{"formula": "AlMnGe", "sg": "P4mm", "case": "(101)-oriented surface", "xc": "r2SCAN meta-GGA", "E_surf [J m⁻²]": 1.19}
{"formula": "ordered Ga0.75Al0.25P", "sg": "I-42m", "case": "(211)-oriented surface", "xc": "r2SCAN meta-GGA", "E_surf [J m⁻²]": 1.12}